First-principles data

crystal  symmetry  case  functional  remark  result
Ac2 Ca1 Te7  Cmmm, #65  -  r2SCAN+rVV10, from the Fermi surface  -  average Drude plasma frequency 5.18 eV
Bi2 Cs1 Pd2  I4/mmm, #139  -  r2SCAN meta-GGA  -  E_form -0.34 eV per atom
Li1 O1 Rb1  Pnma, #62  -  HSE06 hybrid DFT  -  calculated energy gap 3.85 eV
rutile-type rhenium(IV) oxide  -  -  r2SCAN meta-GGA  -  maximum atomic magnetic moment μ_max 0.49 μ_B; spin polarization ratio at the Fermi energy (absolute value) 0.0 %
Ca1 Zn1  Pm-3m, #221  -  r2SCAN meta-GGA  -  cell volume per atom 24.4 Å³/atom
B2 Lu1 Rh3  P6/mmm, #191  no spin  r2SCAN+rVV10  -  E_form -0.76 eV per atom
Ag1 Na1 Se4 W1  I222, #23  -  rev-vdW-DF2  -  theoretical density 5.27 g/cm³; ΔE vs. competing phases 125 meV atom⁻¹
calcium hydride bromide  P4/nmm, #129  -  r2SCAN+rVV10, averaged at 300 K  -  avg. mh* 1.05 m_e
Janus SnSeS  -  -  r2SCAN+rVV10 with independent particles and r2SCAN+rVV10's gap, where absorption reaches 1 per μm  by direct transitions alone, 0.56 eV above the indirect gap  photon energy at which the absorption coefficient reaches 1 μm⁻¹ 1.76 eV
F3 Nb1 S1  Imm2, #44  -  r2SCAN+D4  -  magnetic moment 0.00 Bohr magnetons per atom
Be1 Ga1 Ir2  Fm-3m, #225  -  DFT (PBE)  -  smallest principal plasma frequency 7.33 eV; maximum directional plasma frequency ωp,max 7.33 eV; RMS Fermi velocity vF,rms 11.29 10⁵ m/s; ρλ product 10.4 10⁻¹⁶ Ω m²; minimum ρλ over the transport axes 10.4 10⁻¹⁶ Ω m²; product of bulk resistivity and mean free path along the least favourable axis 10.4 10⁻¹⁶ Ω m²
downeyite (selenious anhydride)  -  gap: HSE06, wavelength: 589, thickness: 500  r2SCAN+rVV10  -  calculated Kane energy at the minimum direct band gap 1.38 eV
Cl1 Se2 Tl5  I4/mcm, #140  -  HSE06 hybrid DFT  -  calculated energy gap 0.35 eV
Bi1 Cs2 Ga1 H2  Imm2, #44  -  r2SCAN+rVV10  -  calculated minimum direct energy gap 1.68 eV
Sr4NiPt  R-3m  wavelength: 633, thickness: 10  DFT (PBEsol)  -  volume-normalized absorption cross-section of a small spherical particle in water, averaged over λ = 400–700 nm 32.8 μm² per μm³; volume-normalized absorption cross-section of a small spherical particle in water, averaged over λ = 700–1350 nm 8.1 μm² per μm³; avg. imaginary dielectric constant from band-to-band transitions (800–2500 nm) 23.7
Mn2SeS  R-3m  -  r2SCAN meta-GGA  -  electron effective mass 1.46 m_e
Cs1 Li1 Pb2 Te3  R3m, #160  -  r2SCAN+rVV10  -  theoretical density 6.27 g/cm³; ΔE vs. competing phases 21 meV atom⁻¹; cohesive energy per atom 3.11 eV per atom
Au2 Si2 Sr1  P4/nmm, #129  -  r2SCAN meta-GGA  -  theoretical density 8.95 g/cm³; ΔE vs. competing phases 36 meV atom⁻¹; cohesive energy per atom 4.09 eV per atom; N(EF) 0.37 per eV per atom
Li1 Na1 Te2 Zn1  P3m1, #156  -  r2SCAN meta-GGA  -  high-frequency dielectric constant ε∞ 6.05
Ge23 Si4  Fd-3m, #227  -  HSE06 hybrid DFT  -  calculated minimum direct energy gap 1.07 eV
Ca2 Pt1  Fm-3m, #225  -  r2SCAN+rVV10  -  cell volume per atom 27.4 Å³/atom
Ag1 Br1 I1  Cm, #8  wavelength: 700, thickness: 10  r2SCAN meta-GGA  -  CIE 1976 colour parameter b* 14; CIELAB chroma 15; planar-surface αs 58 %; visible light transmittance of a film 10 nm thick 77 %; hyperbolic bandwidth 1.25 eV; polarization contrast in reflectance at 700 nm 49 points
Ba1 H1 O3 Sc1  Pmc21, #26  -  r2SCAN meta-GGA  -  magnetic moment 0.00 Bohr magnetons per atom
As1 Ru1 Sc1  Pnma, #62  -  DFT (PBE)  -  E_form -0.90 eV per atom